Calculated properties

We ran r²SCAN+rVV10 on isolated Cl2 molecule on an unsupported h-BN monolayer containing a 13-atom pore (three rings around one B) with one H on each of the 9 rim atoms (in the physisorbed state) and found that its largest atomic shift in the 2D host lattice is 0.08 angstrom and its total spin magnetic moment is 0.00 Bohr magnetons.